Simulation summary

[r2SCAN+rVV10] GaN(0001) with three Cl for every four top Ga atoms, top Ga atom (originally bonded to 3 N and 2 Cl) carrying 2 dmae (the surface has 2 Cl fewer; dmae = 2-dimethylaminoethoxide), periodic surface cell, 1.05 nm² in area (remark: a state may be metastable; crowded by its periodic images; the polar slab has an unscreened field): Bader charge of the Ga atom = 1.76 e, total Bader charge of the ligands = -1.25 e, outward displacement of the Ga atom = 0.02 Å, length of the Ga atom's shortest bond to the surface = 1.96 Å, number of the Ga atom's remaining bonds to the surface = 3
[r2SCAN+rVV10] F-terminated β-Ga2O3(010) (11.6 F/nm²), top Ga atom (originally bonded to 3 F and 2 O) carrying 2 CF3COO (the surface has 2 F fewer), periodic surface cell, 1.37 nm² in area (remark: the surface is metastable, as it has a lower form): Bader charge of the Ga atom = 2.12 e, total Bader charge of the ligands = -1.31 e, outward displacement of the Ga atom = 0.19 Å, length of the Ga atom's shortest bond to the surface = 1.87 Å, number of the Ga atom's remaining bonds to the surface = 4